DFT results

compound & symmetry & theory & result \\
\hline
the (-211) twin boundary in monoclinic HfO2 & - & DFT-r2SCAN & nearest-neighbour Hf–Hf distance 3.18 Å; minimum Hf–O interatomic distance 2.00 Å; nearest-neighbour O–O distance 2.45 Å \\
the Σ75 (7-51)[11-2] symmetric tilt grain boundary in rock-salt HfN & - & DFT-r2SCAN & nearest-neighbour Hf–Hf distance 3.04 Å; minimum Hf–N interatomic distance 2.04 Å; nearest-neighbour N–N distance 2.81 Å \\
Hf3P2 & No. 62 & rev-vdW-DF2 & nearest-neighbor Hf-Hf distance 3.040 Å; d_min(Hf-P) 2.595 Å \\
Hf5Si4 & No. 92 & rev-vdW-DF2 & nearest-neighbor Hf-Hf distance 3.020 Å; d_min(Hf-Si) 2.599 Å; nearest-neighbor Si-Si distance 2.519 Å \\